Calculated properties

[PBEsol on HSE06 geometries] Si(001) with an overlayer of SiO₂ (model 3), Si dangling bond (backed by two Si and one O) (charge +1; 1.0 Å into the Si from the interface; nearest its centre are Si at 0.0 Å, O at 1.6 Å and Si at 2.3 Å) in a stack (remark: atoms' shifts narrowly missed their lab check; one small model of the interface): initial-state Si 2p binding-energy shift caused by the defect (one atom 3.9 Å from the defect's centre) = 0.38 eV, initial-state O 1s binding-energy shift caused by the defect (one atom 4.0 Å from the defect's centre) = 0.31 eV, initial-state Si 2p binding-energy shift caused by the defect (one atom 4.1 Å from the defect's centre) = 0.29 eV